First-principles data

Task: estimate the PBE0-D3(BJ)/SMD//B3LYP-D4 result for ethylenediamine-assisted hydrolysis of the Si–C bond in the low-k organosilicate cluster model Si(OSiH₃)₂(OH)–CH₃ in aqueous solution (associative pathway, 3 additional explicit waters, etchant concentration 1 mol/L) (remark: this method missed its lab check).
Answer: Gibbs energy barrier at 25 °C (largest rise from the reactants or any minimum reached first) 151.4 kJ/mol and log10 of the Eyring rate per bond in s⁻¹ (25 °C, 1 mol/L of etchant) -13.7

Q: What does HSE06 on r2SCAN geometries give for an O atom (bonded to 2 Ga and 2 Zn; to 2 Ga and 1 Zn without the defect; 2.25 Å from the defect) at an O vacancy holding two H (charge 0; as two H on metals; the missing O was bonded to 1 Ga and 3 Zn; nearest metals Zn at 1.6 Å, Ga at 2.0 Å, Zn at 2.2 Å, Zn at 2.3 Å and Ga at 3.3 Å) in amorphous Ga-Zn-O with Ga:Zn = 1:5 (remark: such values missed their lab check; a learned potential made the glass)?
A: The quadrupole coupling C_Q of ¹⁷O is -4.82 MHz.

Q: What does DFT-r2SCAN give for an O atom (bonded to 3 In and 1 Zn; 3.48 Å from the defect) at interstitial H (charge -1; as a hydroxyl; nearest metals Zn at 2.4 Å, Zn at 2.6 Å, In at 2.7 Å, In at 2.8 Å and In at 2.8 Å) in amorphous In-Zn oxide (In:Zn = 2:1) (remark: not checked against measurements; a learned potential made the glass; it may ionize in a larger cell; metals trap two of the electrons, and in HSE06 such forms are almost never as stable as charge +1; without the cell's charged background, about 0.2 eV higher per unit of positive charge; with the core hole its sign may differ)?
A: The initial-state O 1s binding-energy shift (relative to its element's mean in the defect-free film) is 0.17 eV and the initial-state O 1s binding-energy shift (relative to the same atom without the defect) is 0.44 eV.

Task: estimate the LAK on r2SCAN geometries result for a Ga atom (bonded to 4 O and 1 H; to 4 O without the defect; 2.10 Å from the defect) at an O vacancy with one H 2.0 Å away (charge -1; as H on metal; the missing O was bonded to 2 Ga and 2 Zn; the metals nearest to the vacant site are Ga at 1.5 Å, Zn at 1.6 Å, Ga at 2.0 Å, Zn at 2.7 Å and Zn at 2.8 Å) in amorphous Ga-Zn-O with Ga:Zn = 2:1 (remark: such values missed their lab check; a learned potential made the glass; metals trap two of the electrons).
Answer: quadrupole coupling C_Q of ⁷¹Ga 13.9 MHz

Task: estimate the DFT-r2SCAN result for Be_Ga–Fe_Ga in beta-gallia (most stable configuration of each charge state) (remark: not checked against measurements).
Answer: relaxation volume (charge 0) -6.4 Å³

Task: estimate the PBEsol on HSE06 geometries result for Ca_Y–F_O in cubic yttrium(III) oxide (space group Ia3̄) (charge +1, spin 1/2, on the Y site with 6 O at a mean 2.28 Å, about C1 symmetry, nucleus: Y with 6 O at 2.22 to 2.31 Å, 2.31 Å from the atom with the most spin).
Answer: net spin on the atom (in its Voronoi cell) -0.008 electrons

Q: What does DFT-HSE06 give for C_O–Liᵢ in low quartz (silicon dioxide) (M_tot = 1 μ_B at q = 0, M_tot = 0 μ_B at q = -1) (remark: such energies were too low in their lab check)?
A: The vertical emission energy if radiative (electron capture at charge 0) is 2.26 eV, the vertical photoionization energy (electron release from charge -1) is 4.69 eV, the vertical emission energy if radiative (hole capture at charge -1) is 3.13 eV and the vertical photoionization energy (hole release from charge 0) is 5.56 eV.

Task: estimate the ωB97M-V/SMD//B3LYP-D4 result for the second transition state in the aqueous cleavage of the Si-O bond of Si(OH)2F-OH by HF with H3PO4 (3 further explicit waters, etchant at 1 mol/L, its parts already together, associative path; at this point: H transfer).
Answer: Si-O Wiberg bond order (bond to the leaving group) 0.66, intrinsic atomic orbital charge on the central Si 1.97 e and intrinsic atomic orbital charge on the leaving O -0.86 e

Q: What does r2SCAN ΔSCF on HSE06 geometries give for a Ga atom (bonded to 3 N at 1.98 to 2.10 Å and 1 Ga at 2.67 Å; 1.8 Å from the defect's centre; 1.7 Å into the Al0.25Ga0.75N from the interface at the Ga face (0001) of GaN) at an N vacancy (charge -1; 1.0 Å into the Al0.25Ga0.75N from the interface at the Ga face (0001) of GaN) in a stack of commensurately strained Al₀.₂₅Ga₀.₇₅N on (0001) GaN (remark: atoms' shifts narrowly missed their lab check; one small model of the interface; the alloy is an ordered stand-in)?
A: The core-level Ga 2p binding-energy shift (relative to the same atom without the defect) is -0.85 eV.

Task: estimate the rev-vdW-DF2//r2SCAN+rVV10 result for initially clean Rh(100) after adsorption of 10.5 I atoms per nm² (1.15 nm² slab cell) (remark: a rebuilt layer, which a real surface needn't reach; r2SCAN+rVV10 missed its lab check on level shifts; r2SCAN+rVV10's magnetism here may be an artefact).
Answer: work function 5.63 eV and change in work function from the unmodified surface 0.25 eV

Q: What does RPBE on rescaled rev-vdW-DF2 geometries give for Sc_Al in RhAl(110) (top surface layer, Al/Rh-terminated) (remark: the same calculation in rev-vdW-DF2 missed its lab check on pure metals)?
A: The substitution energy (Sc taken from solid Sc, Al returned to solid Al) is -0.26 eV and the segregation energy (from the like site 4.3 Å deep, negative if this site is favored) is -0.49 eV.

Task: estimate the ωB97M-V/C-PCM//B3LYP-D4 with no outer waters result for the ligand substitution [Ga(NO₃)₂(H₂O)₄]⁺ + NO₃⁻ → [Ga(NO₃)₃(H₂O)₃] + H₂O in aqueous solution (ligand, in any protonation state: nitrate) (remark: the same calculation in ωB97M-V/SMD missed its lab check).
Answer: log10 of the binding constant at 25 °C 5.1

Task: estimate the DFT-r2SCAN result for interstitial O near the interface of Al2O3 on Al0.25Ga0.75N(0001) (0.5 Å into the Al0.25Ga0.75N from interface 1, the Ga face, (0001), of Al0.25Ga0.75N against Al2O3, bonded to 1 Al + 3 Ga at charge +2, bonded to 1 Al + 2 Ga at charge -2) (remark: one site in one model; includes a wider rearrangement of the stack; the defect moves or rebonds away from this site; the same calculation in HSE06 missed its lab check).
Answer: effective correlation energy U (charge +1) 0.29 eV

Task: estimate the r2SCAN with a full core hole result for an O atom (of a hydroxyl; neighbours In at 2.22 Å (which has 6 O), In at 2.26 Å (6 O), Zn at 2.29 Å (5 O); H at 0.973 Å; 0.97 Å from the defect) at interstitial H (charge +1; as a hydroxyl; nearest metals Zn at 2.3 Å, Zn at 2.5 Å, In at 2.7 Å, In at 2.7 Å and In at 2.7 Å) in amorphous In-Zn-O with In:Zn = 1:2 (1 eV broadening, energies calibrated against the measured ZnO peak) (remark: not checked against measurements; a learned potential made the glass).
Answer: peak cross-section of the O K-edge absorption (1st of 3 peaks) 1.35 Mb, peak cross-section of the O K-edge absorption (2nd of 3 peaks) 0.84 Mb and peak cross-section of the O K-edge absorption (3rd of 3 peaks) 0.43 Mb

Q: What does DFT-HSE06 give for Ba_Hf–C_O in baddeleyite-type hafnium dioxide (+1 charge state, spin-1/2, at the O site with 3 Hf neighbors at an average distance of 2.08 Å, near-C1 symmetry) (remark: this charge is never the stable one)?
A: The net spin on all the Ba atoms is 0.01 electrons, the net spin on all the C atoms is 0.63 electrons, the net spin on all the Hf atoms is 0.09 electrons and the net spin on all the O atoms is 0.28 electrons.

Task: estimate the PBEsol ΔSCF on r2SCAN+rVV10 geometries result for a C atom (in C2H5S; bonded to 2 H, C and S) of reacted EtSH (split into C2H5S (on Al) and H (on O)) on clean (11̄02) face of Al₂O₃ in the alpha phase (areal coverage of 0.82 per square nanometer) (remark: its lab check passed, but had no case like this; other products may be lower).
Answer: core-level C 1s binding energy (from the vacuum level of the adsorbate-free surface, calibrated to one measured line) 290.32 eV

Q: What does optB86b-vdW on r2SCAN geometries give for Li diffusion by exchange with a vacancy in molybdenum mononitride (space group Pnma) (on the Mo site, paired with a V_Mo, axes b < c < a) (remark: the same calculation in r2SCAN missed its lab check; the perfect host can distort, which makes this less sure; a structure wasn't relaxed in its final electronic state)?
A: The activation energy of diffusion at a fixed vacancy concentration is 2.69 eV.

Task: estimate the PBEsol at r2SCAN's lattice result for Fe_Ga–Si_Ga in wurtzite gallium(III) nitride (charge 0, C1 symmetry, local vibrational mode: the 2nd highest of 8, mainly a stretch of N-Si) (remark: may lie within the host's longitudinal optical band).
Answer: harmonic wavenumber 747 cm-1

Task: estimate the r2SCAN ΔSCF result for an O atom (of a hydroxyl; neighbours Zn at 1.97 Å (which has 5 O), Zn at 2.00 Å (4 O), Zn at 2.02 Å (4 O); H at 1.000 Å; 1.0 Å from the defect) at interstitial H (charge -1; as a hydroxyl; nearest metals Zn at 2.2 Å, Zn at 2.4 Å, Zn at 2.5 Å, Zn at 2.5 Å and Zn at 2.6 Å) in amorphous In-Zn-O with In:Zn = 1:3 (remark: a learned potential made the glass; it may ionize in a larger cell; metals trap two of the electrons, and in HSE06 such forms are almost never as stable as charge +1; without the cell's charged background, about 0.2 eV higher per unit of positive charge).
Answer: core-level O 1s binding-energy shift (relative to its element's mean in the defect-free film) 1.07 eV

Q: What does r2SCAN+rVV10//rev-vdW-DF2 give for SiH₃Cl* dissociating to SiH₃* + Cl* on Ni/Si-terminated NiSi(111) at 1.3 iPr-amd/nm² (1.54 nm² cell, iPr-amd: N,N'-diisopropylacetamidinate) (remark: not checked against measurements; an adsorbed state may be short-lived)?
A: The reaction energy (each species adsorbed separately) is -1.35 eV.

Q: What does HSE06 ΔSCF on r2SCAN geometries give for a Zn atom (neighbours O at 1.92, 1.94 and 1.98 Å; H at 1.79 Å; nearest metal Ga at 2.89 Å; 1.79 Å from the defect) at an O vacancy holding one H (charge -1; as H on metal; the missing O was bonded to 1 In, 1 Ga and 1 Zn; nearest metals Ga at 1.5 Å, In at 1.8 Å, Zn at 2.3 Å, In at 3.4 Å and Ga at 3.6 Å) in a-In–Ga–Zn–O with cation ratio In:Ga:Zn = 1:4:1 (remark: not checked against measurements; a learned potential made the glass; metals trap two of the electrons, and in HSE06 such forms are almost never as stable as charge +1; without the cell's charged background, about 0.2 eV higher per unit of positive charge)?
A: The core-level Zn 2p binding-energy shift (relative to its element's mean in the defect-free film) is -0.20 eV.

Q: What does HSE06+D3(BJ) give for V_N+H near the h-BN/1L-WSe₂ interface (1.9 Å into the h-BN from interface 1) (remark: one site in one model; includes a wider rearrangement of the stack; its depth differs with its charge; not checked against measurements)?
A: The passivation reaction energy (negative if exothermic) exchanging atoms with H2 molecules (Fermi level at mid-gap of monolayer WSe2) is -0.91 eV.

Task: estimate the r2SCAN+rVV10 result for the reaction Mg(C5H5)2(g) + H* → MgC5H5* + C5H6(g) (exchange with a surface group; the molecule's C atom bonds to the surface group's H atom, and the rest of the molecule stays on the surface) at a surface N atom on H-terminated AlN(0001̄) (three out of four top-layer atoms carry H, 1.00 nm² simulation cell) (remark: crowded by its periodic images).
Answer: zero-point correction to the activation barrier (from the adsorbed state) -0.13 eV and zero-point correction to the transition-state energy (relative to the separated reactants) -0.15 eV

Task: estimate the DFT (LDA) result for vacancy-compensated Ba-doped Pca2₁ Hf₀.₅Zr₀.₅O₂, Ba on 3.12% of cation sites and vacancies on 1.56% of O sites (uniform cation-plane-crossing switching path through Pbcm (oxygen crosses), (111) film, ε_biax = 0%, one quasirandom Zr₁₆Hf₁₅BaO₆₃ cell) (remark: the same calculation in r2SCAN+rVV10 missed its lab check; real films switch at far lower fields).
Answer: intrinsic coercive field from the path's steepest slope (forward) 18.9 MV/cm and intrinsic coercive field from the path's steepest slope (backward) 17.6 MV/cm

Q: What does r2SCAN+rVV10//rev-vdW-DF2 give for the dissociation of adsorbed Al(CH₃)₂Cl into adsorbed Al(CH₃)Cl and CH₃ on the Al/Sc-terminated Al₃Sc(111) surface bearing 4.3 N(CH₃)₂ per nm² (slab cell with a surface area of 1.16 nm²) (remark: the same calculation in rev-vdW-DF2 missed its lab check on clean surfaces' barriers; the saddle has no imaginary mode on a rigid slab; the layer rearranges into a higher form than its reference, and a lower one may exist)?
A: The energy of the transition state relative to the gas-phase reactant is 0.70 eV and the energy of the transition state less that on the clean surface, both relative to the gas is 1.80 eV.

Q: What does RPBE//r2SCAN+rVV10 give for the reaction Sn* + 4 F* + 3 Si(CH3)3(OCH3)(g) → Sn vacancy + SnF(OCH3)3(g) + 3 SiF(CH3)3(g) at a top Sn atom (originally bonded to 6 F) on SnF₄(001) (1.65 nm² slab cell) (remark: r2SCAN+rVV10 missed its lab check on which materials etch)?
A: The overall reaction energy per atom removed is 0.60 eV.

Q: What does DFT-r2SCAN give for Pᵢ in ZB indium(III) phosphide (M_tot = 1 μ_B at q = 0, M_tot = 0 μ_B at q = -1) (remark: one charge would lose its carrier to a band; this method missed its lab check)?
A: The transition level above valence band (0/-1) is 1.06 eV and the transition level below conduction band (0/-1) is -0.03 eV.

Q: What does RPBE//rev-vdW-DF2 give for ZrI₃ adsorbed on Al-terminated D023-ZrAl₃(110) (remark: the same calculation in rev-vdW-DF2 missed its lab check)?
A: The adsorption energy (negative if bound) is -2.20 eV and the formation energy (against Zr(s), HI(g) and H2(g)) is -4.82 eV.

Task: estimate the rev-vdW-DF2//r2SCAN+rVV10 result for the reaction La(N2H4)* + N2H4(g) → La(N2H4)2* at a top La atom (originally bonded to 8 Cl) on LaCl₃(101̄0) (1.96 nm² slab cell) (remark: not checked against measurements; a state may be metastable).
Answer: reaction energy of the ligand's uptake -0.73 eV

Task: estimate the HSE06 on r2SCAN geometries result for an H atom (neighbours Ga at 1.63 Å (which has 3 O), Zn at 1.89 Å (3 O); nearest O at 2.64 and 2.74 Å) at an O vacancy holding one H (charge +1; as H on metal; the missing O was bonded to 1 In, 1 Ga and 2 Zn; nearest metals Ga at 1.8 Å, Zn at 2.2 Å, In at 2.5 Å, Zn at 2.9 Å and Ga at 3.2 Å) in a-In–Ga–Zn–O with cation ratio In:Ga:Zn = 1:1:2 (remark: such values missed their lab check, which had only other elements; a learned potential made the glass).
Answer: quadrupole coupling C_Q of ²H 0.070 MHz and field-gradient asymmetry η 0.30

Task: estimate the DFT-HSE06 result for an O vacancy in amorphous In-Sn oxide (In:Sn = 5:1) (mean over 4 sites with 2 In + 1 Sn around the O site) (remark: a learned potential made the glass; not checked against measurements).
Answer: lowest single-hop barrier (charge +2, the vacancy moves) 0.93 eV

Q: What does r2SCAN on r2SCAN+rVV10 geometries give for reacted TiBr4 (split into Br2Ti (on Mo) and 2 × Br (on Mo)) on adsorbate-free Mo(110) (areal coverage of 0.89 per square nanometer) (remark: other products may be lower)?
A: The work function with the adsorbate is 4.22 eV.